Calculated properties

ωB97M-V/SMD//B3LYP-D4 with no outer waters run on [Ti(C4H3O5)(OH)3]2- in aqueous media, distorted octahedral, singlet, ligand bound by 1 alcohol O and 2 carboxyl O; ligand, in any protonation state: L-malate finished: Ti charge in Knizia's intrinsic atomic orbital scheme = 1.45 e, intrinsic atomic orbital charge on the L-malate ligand = -2.06 e, average intrinsic atomic orbital (IAO) charge per OH ligand = -0.46 e, maximum hydrogen IAO charge = 0.393 e